Simulation summary

Q: What does PBE give for β-AlLi?
A: The minimum optical phonon frequency ω_min at the Γ point (imaginary modes negative) is 266.7 cm^-1.